Simulation summary

[r²SCAN] Sn2KI4Br in Cmcm: volume = 46.3 Å³/atom
[HSE06+D3] SnAl2ZnAs4 in I-42m: net moment = 0.00 μB/atom